At the r2SCAN meta-GGA level, Ti3NbSi2Ge2 (space group Pmmm) (pressure: 8 GPa) shows a lattice parameter along the a axis of 3.586 Å, a b of 4.412 Å, a length of lattice vector c of 7.456 Å, a density of 6.166 g/cm^3, an average distance from each atom to its closest neighbor of 2.577 Å and a minimum first-shell coordination distance d_min of Ti of 2.553 Å.

According to PET-MAD-S 1.6 (machine-learned potential), ordered Hg0.5Mg0.5Se0.5Te0.5 (space group R3m) has a mean atomic volume of 31.1 A^3/atom.

According to DFT (PBEsol), HfTiAg (space group I4mm) (-0.5% biaxial strain in the (100) plane) has a mean atomic volume of 18.1 A^3/atom.

At the DFT (PBEsol) level, hafnium silicate (HfSiO4) (space group F-43m) shows an E_f of -3.12 eV atom⁻¹. In the lab, HfSiO4 (hafnon (zircon structure), I41/amd) shows a formation enthalpy of -2050.6 kJ/mol (298 K, drop solution calorimetry).

According to DFT (PBE), GeZr2TiO8 (space group Pmm2) (remark: doubtful: it includes the strain energy of another functional's geometry) has an E_f of -2.65 eV atom⁻¹.

At the DFT (PBE) level, HfMoN2 (space group P-6m2) shows a N(E) within ~0.2 eV of EF of 0.268 states/eV per atom, a Fermi-surface average of vF of 2.281 10⁵ m/s, a VRH shear modulus G of 178.6 GPa, a Young's modulus (Voigt–Reuss–Hill average) of 444.3 GPa, a c11 of 512.2 GPa and a c12 of 168.7 GPa.

According to PET-MAD-S 1.6+D3(BJ) (machine-learned potential), tetragonal ruthenium sesquisilicide (space group P-4c2) (-3% strain applied along the [001] axis) has a total energy per atom referenced to zero strain of 9.616 meV/atom and a stress along the uniaxial loading direction (positive for tension) of -7.567 GPa.

According to DFT (PBE), Ba2ZrSi2O8 (space group P4bm) (-1.5% biaxial strain in the (001) plane) (remark: doubtful) has a hole eff. mass (directional harmonic avg.) of 3.149 mₑ.

According to DFT (PBEsol), HfNbC2 (space group P4/mmm) has a density of 10.61 g/cm^3, an average distance from each atom to its closest neighbor of 2.254 Å, a lattice parameter along the a axis of 3.202 Å, a length of lattice vector c of 4.507 Å and an average of the 6 shortest interatomic distances from the Nb site of 2.261 Å.

According to HSE06@PBE, Sr4PdO6 (space group R-3c) has a computed minimum direct band gap of 3.239 eV.

At the DFT-LDA level, rock-salt GeC (space group Fm-3m) shows a N(E) within ~0.2 eV of EF of 0.424 states/eV per atom and a Fermi-surface average of vF of 6.944 10⁵ m/s.

At the rigid-ion Morse (force field) level, ordered Ba0.5Sr0.5ZrO3 (space group Amm2) (initial space group Cm) (remark: doubtful) shows a mean atomic volume of 14.6 A^3/atom.

According to DFT (PBEsol), alpha-cristobalite germanium dioxide (space group P41212) (remark: doubtful) has an average distance from each atom to its closest neighbor of 1.753 Å and a minimum nearest-neighbour distance for Ge of 1.753 Å.

According to PBE0@PBE, CaHfO2S (space group P4/mmm) has a computed minimum direct band gap of 4.936 eV.

At the DFT (PBEsol) level, W3O5Se4 (space group Amm2) shows a computed electronic band gap of 0.00 eV.

At the PET-OMat-S (machine-learned potential) level, Ta2TiMoO8 (space group Imm2) shows a bulk modulus B0 of 197 GPa.